DFT results

## a free-standing (111) film of 6 cation layers cut from polar orthorhombic (Pca21) HfO2, polar axis c, with 1 × (OH⁻ added on the positive face and H⁺ added on the negative face), doped with 2 Al for Hf and 1 O vacancy per 45 Å² cell, dopants in the outermost cation layer at the polarization's positive face
PBEsol on r2SCAN+rVV10 geometries results
remark: not checked against measurements; includes a lasting rearrangement of the host; sensitive to the arrangement of H
change on doping in the vacuum-level step (polarization's positive face minus polarization's negative face): 0.24 eV

## free-standing (111) slab of polar orthorhombic (Pca21) ZrO2 with 6 cation layers, polar axis c, 1×2 cell, with 2 × (OH⁻ added on the positive face and H⁺ added on the negative face), doped with 2 La for Zr and 1 O vacancy per 92 Å² cell, dopants in the middle layers
r2SCAN on r2SCAN+rVV10 geometries results
remark: not checked against measurements; sensitive to the arrangement of H; its sign can depend on which middle layer the dopants took
change on doping in the vacuum-level step (polarization's positive face minus polarization's negative face): -0.79 eV

## free-standing (111) slab of polar orthorhombic (Pca21) ZrO2 with 6 cation layers, polar axis c, with 1 × (OH⁻ added on the positive face and H⁺ added on the negative face), doped with 1 Sr for Zr and 1 O vacancy per 46 Å² cell, dopants in the middle layers
LDA on r2SCAN+rVV10 geometries results
remark: not checked against measurements; the doped film is only metastable; sensitive to the arrangement of H; its sign can depend on which middle layer the dopants took
change on doping in the vacuum-level step (polarization's positive face minus polarization's negative face): 0.11 eV

## freestanding (0001)-oriented film of wurtzite GaN (P63mc, 7 cation layers thick), 2×2 cell, with 3 × (OH⁻ added on the positive face and H⁺ added on the negative face), doped with 1 Y for Ga per 35 Å² cell, dopants in the outermost cation layer at the polarization's negative face
PBEsol on r2SCAN+rVV10 geometries results
remark: not checked against measurements; sensitive to the arrangement of H
change on doping in the vacuum-level step (polarization's positive face minus polarization's negative face): -0.33 eV

## a free-standing (0001) film of 7 cation layers cut from wurtzite (P63mc) ZnO, 2×2 cell, with 2 × (OH⁻ added on the positive face and H⁺ added on the negative face), doped with 1 In for Zn and 1 N for O per 36 Å² cell, dopants in the outermost cation layer at the polarization's negative face
r2SCAN+rVV10 results
remark: not checked against measurements; sensitive to the arrangement of H
change on doping in the vacuum-level step (polarization's positive face minus polarization's negative face): -0.39 eV

## free-standing (001) slab of polar orthorhombic (Pca21) Hf0.5Zr0.5O2 with 6 cation layers, polar axis c, Hf and Zr in alternate planes, 1×2 cell, with 2 × (OH⁻ added on the positive face and H⁺ added on the negative face), doped with 2 Sm for Hf and 1 O vacancy per 53 Å² cell, dopants in the middle layers
r2SCAN+rVV10 results
remark: not checked against measurements; the doped film is only metastable; includes a rearrangement of a face; sensitive to the arrangement of H; its sign can depend on which middle layer the dopants took
change on doping in the vacuum-level step (polarization's positive face minus polarization's negative face): -1.14 eV

## a free-standing (111) film of 6 cation layers cut from polar orthorhombic (Pca21) ZrO2, polar axis c, with 1 × (OH⁻ added on the positive face and H⁺ added on the negative face), doped with 1 Ge for Zr per 46 Å² cell, dopants in the outermost cation layer at the polarization's positive face
PBEsol on r2SCAN+rVV10 geometries results
remark: not checked against measurements; sensitive to the arrangement of H
change on doping in the vacuum-level step (polarization's positive face minus polarization's negative face): -0.26 eV

## freestanding (0001)-oriented film of wurtzite AlN (P63mc, 7 cation layers thick), 2×2 cell, with 3 × (OH⁻ added on the positive face and H⁺ added on the negative face), doped with 1 Y for Al per 33 Å² cell, dopants in the middle layers
PBEsol on r2SCAN+rVV10 geometries results
remark: not checked against measurements; sensitive to the arrangement of H; its sign can depend on which middle layer the dopants took
change on doping in the vacuum-level step (polarization's positive face minus polarization's negative face): -0.18 eV